Crystal, Space group, Case, Theory, Work function [eV]
CoPtTe₄(1 0 1) surface, "P2/m, monoclinic", terminated by Te over Co, r2SCAN+rVV10, 5.0
MoP (molybdenum phosphide), "I4₁md, tetragonal", "(1 0 3) slab, terminated by Mo over MoP", r2SCAN meta-GGA, 4.4